Calculated properties

underdense amorphous InGaZnO$_{4}$ of density 4.75 g/cm³, In atom (bonded to 5 O; to 6 O without the defect; 2.41 Å from the defect) at an O vacancy with one H 4.3 Å away (charge +1; as H on metal; the missing O was bonded to 2 In and 1 Ga; the metals nearest to the vacant site are Ga at 1.9 Å, In at 2.4 Å, In at 2.9 Å, Zn at 3.3 Å and Zn at 4.0 Å) by HSE06 on r2SCAN geometries (remark: such values missed their lab check, which had only other elements; a learned potential made the glass) → ¹¹⁵In quadrupole coupling C_Q (eQV_zz/h) 221 MHz
clean Ir(111) surface, surface Ir atom (bonded to 9 Ir, and to C and Ni of the adsorbate; 0.2 Å above the adsorbate-free surface's top heavy atom; one of 2 alike) beside the adsorbed product of the step Ni(CO)4 → Ni(CO)3* + CO*, coverage 0.98 per nm² by r2SCAN on r2SCAN+rVV10 geometries (remark: the product may have lower forms) → Bader effective charge of iridium in the ground state 0.04 e, Bader charge on Ir in the core-hole state, including the charge of the hole -0.12 e
an O vacancy near the interface of SiO2 on the polar faces of Al0.25Ga0.75N, 5.8 Å into the amorphous SiO2 from interface 2, the N face, (000-1), of Al0.25Ga0.75N against SiO2, at a site bonded to 2 Si by HSE06 hybrid DFT (remark: one site in one model; a nearby site is lower; a lower state of another sort isn't counted; not converged with the cell's size; this method missed its lab check) → trap energy E$_{T}$ − E$_{V}$ for the +2/0 transition, with respect to the Al$_{0.25}$Ga$_{0.75}$N valence band 1.27 eV, trap depth below the Al$_{0.25}$Ga$_{0.75}$N conduction band edge, +2/0 transition 2.45 eV, ε(+2/0) − E$_{VBM}$, a-SiO$_{2}$ 2.10 eV, E$_{c}$ − E(+2/0), amorphous SiO$_{2}$ 5.37 eV
amorphous InGaZnO_x (In/Ga/Zn molar ratio 1/3/2), Ga atom (bonded to 4 O; to 5 O without the defect; 2.43 Å from the defect) at an O vacancy (charge +2; the missing O was bonded to 1 In, 2 Ga and 1 Zn; nearest metals In at 2.0 Å, Ga at 2.3 Å, Zn at 2.4 Å, Ga at 2.4 Å and In at 2.7 Å) by LAK on r2SCAN geometries (remark: such values missed their lab check; a learned potential made the glass; includes a lasting rearrangement of the glass) → ⁷¹Ga C_Q 19.3 MHz
Ba- and Ta-codoped o-ZrO$_{2}$ (Pca2₁), Ba at 6.25% and Ta at 12.5% of the cation sublattice, stress-free, one quasi-random Zr26Ta4Ba2O64 cell, single domain, axis 1 the long one and 3 along the polarization as counted from fluorite by DFT-LDA (remark: not checked against measurements) → elastic tensor component C$_{44}$ 83 GPa, elastic tensor component C$_{55}$ 84 GPa, elastic tensor component C$_{66}$ 110 GPa
oxidative attack of H$_{2}$O$_{2}$ on the Ge–S bond of the GeH$_{2}$(OH)–SGeH$_{3}$ cluster model of GeS$_{2}$ in water, 3 further explicit waters, etchant at 1 mol/L, an alternative to the lowest path found, multistep oxidation by PBE0-D3(BJ)/SMD//B3LYP-D4 (remark: this method missed its lab check) → effective activation Gibbs energy at 25 °C (maximum rise above the lowest preceding minimum, reactants included) 135.7 kJ mol⁻¹
beta-Ga2O3 (C2/m), P on O's site, on the O site with 3 Ga neighbours at a mean 1.87 Å, net spin 1 μB at charge +2 and 0 μB at charge +1, in a metastable form at charge +2 by r2SCAN meta-GGA (remark: one charge is never the lowest (negative U); the host also self-traps holes; from an extrapolated curve; such barriers missed their lab check, and real ones can be far lower) → Marcus barrier height for hole trapping at the defect with charge +1 0.09 eV
ZrCp(NMe2)3 adsorbed on bare monoclinic HfO2(001), coverage 0.95 per nm², intact by r2SCAN+rVV10 (remark: partly dissociated, with a bond stretched by over 18%; the surface is metastable, as it has a lower form; a bond of the surface opens) → closest bonding distance of adsorbate Zr to surface O 2.23 Å, closest bonding distance of adsorbate N to surface Hf 2.17 Å, largest Δd(Zr-N) on adsorption 0.497 Å, largest Δd(Zr-C) on adsorption 0.067 Å, largest Δd(C-N) on adsorption 0.037 Å
amorphous InGaZnO_x (In/Ga/Zn molar ratio 1/1/4), O atom (bonded to 2 In and 2 Zn; 3.78 Å from the defect) at interstitial H (charge +1; as a hydroxyl; nearest metals Zn at 2.4 Å, Zn at 2.4 Å, Zn at 2.5 Å, Zn at 2.7 Å and In at 2.7 Å) by LAK on r2SCAN geometries (remark: such values missed their lab check; a learned potential made the glass) → nuclear quadrupole coupling constant C_Q of ¹⁷O -2.71 MHz
amorphous Ga-Zn mixed oxide with a molar Ga-to-Zn ratio of 1:5, Zn atom (bonded to 4 O; 2.87 Å from the defect) at interstitial H (charge -1; as H on metal; nearest metals Zn at 1.6 Å, Zn at 1.6 Å, Zn at 2.8 Å, Zn at 2.9 Å and Zn at 3.2 Å) by HSE06 on r2SCAN geometries (remark: such values missed their lab check; a learned potential made the glass; usually not the lowest form at this charge; includes a lasting rearrangement of the glass) → QCC C_Q for Zn-67 15.5 MHz
cubic W (Im-3m, No. 229), Zr on W's site at the 1/2⟨111⟩ 71° mixed dislocation, Burgers vector 1/2⟨111⟩, line along ⟨111⟩, glide plane (110), one defect per 8.2 Å of line by RPBE on PBEsol geometries (remark: the same calculation in r2SCAN missed its lab check) → E$_{b}$ to the dislocation, positive if attractive 0.86 eV
gaseous CoCp(CO)(NCMe), name: (acetonitrile)(carbonyl)(cyclopentadienyl)cobalt by B2GP-PLYP-D3(BJ)//ωB97X-D3(BJ) (remark: a ground state's spin is unsure) → ΔE(singlet → triplet) excluding zero-point energy 1.49 eV
Zr(CH$_{3}$O)(CH$_{3}$)(ads) → Zr(CH$_{3}$)(ads) + CH$_{3}$O(ads) on Al-terminated ZrAl3-type ZrAl$_{3}$(110) by harmonic transition-state theory on rev-vdW-DF2 (remark: this method missed its lab check on barriers) → log10 of the forward rate constant in s⁻¹ at 200 °C -0.2, log10 of the forward rate constant in s⁻¹ at 300 °C 1.9, log10 of the forward rate constant in s⁻¹ at 400 °C 3.4, log10 of the backward rate constant in site⁻¹ s⁻¹ at 300 °C and unit coverages 4.2
a 3-atom Mg cluster on bare C54-TiSi2(001), unreacted with the surface by DFT (PBEsol) (remark: the same calculation in r2SCAN+rVV10 missed its lab check; rests on an intact structure that is metastable against reacting with the surface; the thin slab distorts; the surface is metastable, as it has a lower form) → ΔE(upright or heaped − flat-lying) 1.47 eV
α-cristobalite SiO$_{2}$(101) surface with 4.9 single silanol groups per nm², gain peak (mostly the bend of OH bonded to Hf and Si) in the infrared difference spectrum (after less before, reacting groups only, field normal to the surface, 20 cm-1 line width) of the step In-O-H* + HfCl4 → In-O-HfCl3* + HCl (earlier: InMe3 binds at O-H and loses Me as CH4, then H2O replaces the grafted group's Me with OH, releasing CH4 (twice)), 1.6 nm² cell by r2SCAN+rVV10 (remark: such values missed their lab check in r2SCAN+rVV10; the product may have lower forms) → ν̃_harm 1160 cm-1
Si(110), with one H on each top Si atom, etch step (*Si)(*SiH)2Si• + NF3(g) → (*Si)(*SiH)2SiF + NF2(g) (the dangling bond taking F from NF3), 1.25 nm² cell by r2SCAN+rVV10 → change in outward dipole moment per cell from the initial surface to the transition state 0.01 e Å, q$_{Hirshfeld}$(reacting Si, TS) 0.05 e, q$_{Hirshfeld}$(reacting N, TS) 0.20 e, q$_{Hirshfeld}$(reacting F, TS) -0.12 e, Δμ per cell along the outward normal (final minus initial surface, any gaseous product removed) -0.09 e Å
the product complex of the gas-phase ligand exchange NbHF4 + SiH4 → NbH2F3 + SiH3F, singlet by ωB97M-V//ωB97X-D3(BJ) (remark: not checked against measurements) → relative enthalpy at 298 K (vs. separated reactants) 13.2 kJ mol⁻¹
additional rhodium atom in the amorphous Si$_{4}$O$_{5}$N$_{2}$ matrix, charge 0, mean over cells by HSE06 on r2SCAN geometries (remark: not checked against measurements; a learned potential made the glass) → energy barrier to migrate 10 Å from the most stable site 2.67 eV
theta-Al2O3 (C2/m), Mg on Al's site next to N on O's site, in its lowest form at each charge by DD-r2SCAN (remark: the supercell may bias an open shell's anisotropy; not checked against measurements) → lowest principal elastic dipole moment at charge +1 and E$_{F}$ = E$_{v}$ (positive sign: defect expands the lattice) 1.5 eV, middle eigenvalue of the elastic dipole tensor, charge state +1, E$_{F}$ at the valence band maximum (positive for lattice expansion) 16.7 eV, maximum eigenvalue of the elastic dipole tensor P$_{ij}$ for q = +1 and E$_{F}$ = E$_{VBM}$ (positive = expansive) 18.1 eV
HfF4(-111), reaction Hf* + 4 F* + 4 Si(CH3)3(OCH3)(g) → Hf vacancy + Hf(OCH3)4(g) + 4 SiF(CH3)3(g) at a top Hf atom (originally bonded to 6 F), 1.78 nm² cell by ωB97M-V//r2SCAN+rVV10 (remark: r2SCAN+rVV10 missed its lab check on which materials etch) → total reaction energy per atom removed 2.67 eV
P21/c-phase ZrO$_{2}$ with 3.12% of the cation sites taken by La and 1.56% of the anion sites taken by H, stress-free, one quasi-random Zr31LaO63H cell by r2SCAN+rVV10 → average AIM (Bader) charge of La 2.12 e, average AIM (Bader) charge of Zr 2.68 e, average AIM (Bader) charge of O -1.34 e, average AIM (Bader) charge of H -0.62 e
baddeleyite (ZrO$_{2}$), substitutional aluminum on the zirconium site complexed with substitutional gallium on the zirconium site, charge -1, spin 1/2, about C1 symmetry by PBEsol on HSE06 geometries (remark: this charge is never the stable one) → N↑ − N↓ summed over all Al atoms -0.01 electrons, N↑ − N↓ summed over all Ga atoms 0.00 electrons, N↑ − N↓ summed over all O atoms 1.02 electrons, N↑ − N↓ summed over all Zr atoms -0.01 electrons
amorphous In-Zn oxide (In:Zn = 1:3), In atom (neighbours O at 2.09, 2.09, 2.11, 2.17 and 2.43 Å; nearest metal Zn at 2.83 Å; 4.85 Å from the defect) at an O vacancy holding one H (charge 0; as H on metal; the missing O was bonded to 4 Zn; nearest metals Zn at 1.9 Å, Zn at 2.1 Å, Zn at 2.1 Å, Zn at 2.7 Å and Zn at 3.3 Å) by HSE06 on r2SCAN geometries (remark: not checked against measurements; a learned potential made the glass; the structure isn't a minimum in HSE06; it may ionize in a larger cell; this method's Ga and In couplings were 30 to 70% too small in two measured radicals; the isotropic part lacks core polarization; this form is never the stable one in HSE06) → Fermi contact term for ¹¹⁵In 109 MHz, ¹¹⁵In A-tensor principal value (smallest by absolute value) 107 MHz, A$_{mid}$(¹¹⁵In) (hyperfine principal value of intermediate magnitude) 108 MHz, largest-magnitude eigenvalue of the In-115 hyperfine matrix 111 MHz
the reactant complex of the gas-phase reaction Hf(CH3)2Cp2 + HOSiH2OSiH2OH → Hf(OSiH2OSiH2OH)(CH3)Cp2 + CH4, singlet; path: direct proton transfer from the second OH; second reactant: a molecular model of a pair of neighbouring silanols; surface modeled: silica by PBE0-D3(BJ)//ωB97X-D3(BJ) (remark: not checked against measurements) → relative enthalpy at 298 K (vs. separated reactants) -29.8 kJ mol⁻¹
Cl_O defect in a-Ga-Zn-O (Ga/Zn = 2/1), at an O site originally bonded to Ga at 1.87 Å, Ga at 1.90 Å, Ga at 1.94 Å by HISS (remark: a learned potential made the glass; not checked against measurements; one site in one model) → Fermi level, counted upwards from the conduction band minimum, at which the ion takes two electrons and parts into a neutral O vacancy and a distant ion (charge +1) -0.31 eV
hydrolysis of the Sn–O bond in the SnO cluster model Sn(OH)-OSnOH by H2O in aqueous solution, 3 further explicit waters, in pure water, hydrolysis by LC-ωPBE-D3(BJ)/SMD//B3LYP-D4 (remark: this method missed its lab check; the change with temperature is unreliable; rough, as its top isn't a saddle; the metal has fewer neighbors than in many solids, so may react far more easily than its film; the metal may hold too few waters; ωB97M-V's barriers on metals are below measured ones; forms with a further bridge, which can be much lower, were left out) → base-10 logarithm of the per-bond Eyring rate (s⁻¹) in neat water at 80 °C 9.8, base-10 logarithm of the per-bond Eyring rate (s⁻¹) in neat water at 160 °C 10.5
Cd adatom on freestanding h-BN (monolayer) with a four-atom pore, made by removing one N and its three neighbours, with all 6 rim atoms replaced by O by RPBE on r2SCAN+rVV10 geometries (remark: not checked against measurements) → permeation barrier across the sheet, referenced to the landing site 2.38 eV
transition state of the gas-phase ligand exchange Ni(CH2CHCH2)2 + SiH3N(CH3)2 → Ni(CH2CHCH2)(N(CH3)2) + SiH3CH2CHCH2, singlet path, step 1 of 2 by ωB97X-D3(BJ) → d(Ni–C) for the bond broken by the reaction 2.16 Å, bond order (Mayer) of the Ni–C bond broken on going from reactants to products 0.85, d(Si–N) for the bond broken by the reaction 2.00 Å, bond order (Mayer) of the Si–N bond broken on going from reactants to products 0.53, Ni-N bond distance (bond that forms during the reaction) 1.93 Å, Mayer bond order of the Ni–N bond formed in the reaction 0.51
hexagonal SiC (P6$_{3}$mc, No. 186), N on Si's site at the Si core of the basal 90° Shockley partial, 4H polytype, Burgers vector 1/3⟨1-100⟩, line along ⟨11-20⟩, glide plane (0001), core structure: glide set, with the double-period reconstruction, one defect per 12.3 Å of line by r2SCAN meta-GGA → shortest interatomic distance from N in the bulk crystal (charge state +1) 1.67 Å, Löwdin charge of N in the bulk, charge state +1 0.05 e
wurtzite AlN with Mg on 8.33% of the cation sites and Zr on 8.33% of the cation sites, (0001) film at +3% biaxial strain, one quasi-random Al40Mg4Zr4N48 cell, uniform polarization reversal through the layered hexagonal structure by HSE06 on r2SCAN+rVV10 geometries (remark: not checked against measurements) → polarisation switching barrier 134.3 meV per formula unit
hexagonal MoP (P-6m2, No. 187), vacancy-mediated migration of silicon, on Mo's site, paired with a vacancy of Mo, rich limits set by the pure elements or spontaneous vacancies, ignoring other compounds by optB86b-vdW on r2SCAN geometries (remark: the same calculation in r2SCAN missed its lab check; a structure wasn't relaxed in its final electronic state; diffusion in real samples may be far faster) → Q with thermal equilibrium vacancies (Mo-rich limit) 5.24 eV, Q with thermal equilibrium vacancies (P-rich limit) 3.87 eV
Ni at the (21-31) twin boundary in hcp Ru, one solute atom per 0.93 nm² by DFT (PBEsol) (remark: the same calculation in r2SCAN missed its lab check) → segregation energy at the most stable site, relative to a substitutional site in bulk Ru (negative = favorable segregation) -0.61 eV